DFT results

At the r²SCAN level, Ge4N8SiSn in I-4 (remark: doubtful) shows a hole effective mass (harmonic mean over directions) of 1.489 m_e. According to GGA-PBEsol, Al4O12Ti2Zr in R-3 (+3% uniaxial deformation along [11-20], cell otherwise fixed) (remark: doubtful) has a hole effective mass (harmonic mean over directions) of 1.388 m_e.